First-principles data

We ran transition-state theory on rev-vdW-DF2//r2SCAN+rVV10 on the reaction C5H10F3OSi* + H* → C5H11F3OSi at a full inhibitor layer of (dimethylamino)dimethyl(3,3,3-trifluoropropyl)silane (bound by SiMe2(C2H4CF3)(NMe2) + H* → SiC5H10F3* + C2H7N; 1.7 per nm²) on non-crystalline HfO₂ with 6.7 surface OH groups per square nanometer (1.19 nm² supercell) (remark: r2SCAN+rVV10 missed its lab check on layers' densities and losses; one patch of a glass that a learned potential made) and found that its log10 of the net rate per site in s⁻¹ at 150 °C, ignoring competing reactions is -3.5, its log10 of the net rate per site in s⁻¹ at 250 °C, ignoring competing reactions is 0.9, its log10 of the net rate per site in s⁻¹ at 350 °C, ignoring competing reactions is 3.8 and its log10 of the net rate per site in s⁻¹ at 450 °C, ignoring competing reactions is 5.9.